Calculated properties

1. ordered Mg₀.₃₇₅Zn₀.₅Cd₀.₁₂₅S₀.₂₅Se₀.₂₅Te₀.₅ (space group P1, No. 1): DFT (r2SCAN) direction-averaged hole mass m_h (harmonic mean) 0.457 m_0, energy relative to the composition-weighted average of Zn₂Cd₂SSeTe₂ and Mg₂Zn₂SSeTe₂ in their P4̄ forms -0.222 meV per atom
2. Cu2HgSiS4 (space group I-42m): DFT (r2SCAN) direction-averaged hole mass m_h (harmonic mean) 0.464 m_0
3. Pb₂Ti₄O₉Cl₂ (space group C2/m, No. 12): DFT (r2SCAN) (remark: doubtful) direction-averaged hole mass m_h (harmonic mean) 1.924 m_0
4. Ga2BAs2Sb (space group Imm2): BLYP direction-averaged hole mass m_h (harmonic mean) 0.109 m_0
5. Zr6TeSSe10 (space group P1): r²SCAN+rVV10 direction-averaged hole mass m_h (harmonic mean) 0.359 m_0, energy relative to the composition-weighted average of Zr₃SSe₅ and Zr₃TeSe₅ in their Cm forms 1.567 meV per atom
6. Ag₂GaBO₄ (space group I4̄, No. 82): DFT (r2SCAN) (remark: doubtful) direction-averaged hole mass m_h (harmonic mean) 3.067 m_0
7. ordered Ag₂Cd₀.₅Hg₀.₅Br₄ (space group Amm2, No. 38): GFN1-xTB (tight binding) direction-averaged hole mass m_h (harmonic mean) 2.033 m_0, Voigt–Reuss–Hill shear modulus 3.13 GPa, E_VRH 8.40 GPa, highest Γ-point phonon frequency of the simulation cell 186.7 1/cm, energy relative to the composition-weighted average of Ag₂HgBr₄ and Ag₂CdBr₄ in their I4̄2m forms -22.95 meV per atom, ν_VRH 0.341
8. BaSrHfSe4 (space group Pm): DFT-PBEsol direction-averaged hole mass m_h (harmonic mean) 1.109 m_0
9. MgBeSnPbP4 (space group I-4): DFT (r2SCAN) direction-averaged hole mass m_h (harmonic mean) 0.238 m_0, Voigt–Reuss–Hill shear modulus 36.22 GPa, E_VRH 91.88 GPa, elastic tensor component C11 94.70 GPa, elastic tensor component C12 51.18 GPa, elastic tensor component C13 49.08 GPa
10. Ge₂SnF₈ (space group C2/m, No. 12), 2D slab, 2L: r²SCAN+rVV10+SOC direction-averaged hole mass m_h (harmonic mean) 2.569 m_0
11. Cd₆Se₅Te (space group P31m, No. 157): DFT (r2SCAN) direction-averaged hole mass m_h (harmonic mean) 0.265 m_0
12. Rb₂SrSe₂O₈ (space group R3̄m, No. 166): mBEEF (remark: doubtful) direction-averaged hole mass m_h (harmonic mean) 8.085 m_0
13. BeZnGe₂As₄ (space group I4̄, No. 82): DFT (LDA) direction-averaged hole mass m_h (harmonic mean) 0.115 m_0
14. Rb₂AgRhCl₆ (space group Fm3̄m, No. 225): DFT (r2SCAN) direction-averaged hole mass m_h (harmonic mean) 2.686 m_0
15. cesium silver iron chloride double perovskite: r²SCAN+rVV10 (remark: not the ground state; doubtful) direction-averaged hole mass m_h (harmonic mean) 0.738 m_0
16. Ba3CaTe2Se2 (space group Cmmm): DFT (r2SCAN) direction-averaged hole mass m_h (harmonic mean) 0.431 m_0, energy relative to the composition-weighted average of Ba₃CaSe₄ and Ba₃CaTe₄ in their Cmmm forms 52.89 meV per atom
17. ordered Mg₀.₂₅Cd₀.₇₅Te₀.₅Se₀.₅ (space group Cmm2, No. 35): DFT (LDA) direction-averaged hole mass m_h (harmonic mean) 0.204 m_0, energy relative to the composition-weighted average of MgCd₃Te₄ and MgCd₃Se₄ in their P4̄3m forms 13.89 meV per atom
18. ordered Si₁.₅Ge₀.₅C (space group Cmc2₁, No. 36): DFT-PBEsol direction-averaged hole mass m_h (harmonic mean) 0.576 m_0, Voigt–Reuss–Hill shear modulus 114.7 GPa, E_VRH 276.9 GPa, highest Γ-point phonon frequency of the simulation cell 749.0 1/cm, energy relative to the composition-weighted average of SiC and SiGe in their P63mc forms 222.3 meV per atom, ν_VRH 0.207
19. Cs₂BrClF₁₂ (space group R3̄, No. 148): DFT (LDA) direction-averaged hole mass m_h (harmonic mean) 3.247 m_0, energy relative to the composition-weighted average of CsClF₆ and CsBrF₆ in their R3̄ forms 0.857 meV per atom
20. VMoF6 (space group R-3): r²SCAN+rVV10 (remark: doubtful) direction-averaged hole mass m_h (harmonic mean) 4.243 m_0
21. ZrSSe (space group P2/m, No. 10), 2D slab, 3L: vdW-DF direction-averaged hole mass m_h (harmonic mean) 0.201 m_0
22. YSc₂InN₄ (space group Imma, No. 74): mBEEF direction-averaged hole mass m_h (harmonic mean) 0.457 m_0
23. cadmium bromide (space group R3̄m, No. 166): HSE12s (remark: doubtful) direction-averaged hole mass m_h (harmonic mean) 1.215 m_0
24. ordered AuBr₀.₅I₀.₅ (space group P4₂cm, No. 101), 2D slab, 2L: optB88-vdW direction-averaged hole mass m_h (harmonic mean) 0.492 m_0
25. Ti3Ni2Pt2Bi4 (space group C2): DFT-PBEsol direction-averaged hole mass m_h (harmonic mean) 0.646 m_0, energy relative to the composition-weighted average of Ti₃Pt₄Bi₄ and Ti₃Ni₄Bi₄ in their I4̄2m forms 9.685 meV per atom
26. RhClI₂ (space group C2/m, No. 12), 2D slab, 1L: HSE06+D3 (remark: doubtful) direction-averaged hole mass m_h (harmonic mean) 4.333 m_0
27. Zn₃Se₂Te (space group I4̄m2, No. 119): DFT-PBEsol direction-averaged hole mass m_h (harmonic mean) 0.199 m_0, Voigt–Reuss–Hill shear modulus 26.83 GPa, E_VRH 69.96 GPa, elastic tensor component C11 102.7 GPa, elastic tensor component C12 28.41 GPa
28. CuSiAsS (space group R3m, No. 160): DFT (LDA) (remark: doubtful: the gap is so narrow that the bands may be inverted) direction-averaged hole mass m_h (harmonic mean) 0.253 m_0
29. BeCd₄S₅ (space group I4̄, No. 82): DFT-PBEsol direction-averaged hole mass m_h (harmonic mean) 0.359 m_0, Voigt–Reuss–Hill shear modulus 23.00 GPa, E_VRH 61.92 GPa, elastic tensor component C11 91.45 GPa, elastic tensor component C12 50.48 GPa, elastic tensor component C13 58.14 GPa
30. AcTlSe₂ (space group R3̄m, No. 166): DFT (r2SCAN) direction-averaged hole mass m_h (harmonic mean) 0.352 m_0
31. Al₃PAs₂ (space group Imm2, No. 44): TPSS direction-averaged hole mass m_h (harmonic mean) 0.330 m_0
32. Ba₅Bi₂O₂ (space group C2/m, No. 12): DFT (r2SCAN) (remark: doubtful) direction-averaged hole mass m_h (harmonic mean) 1.259 m_0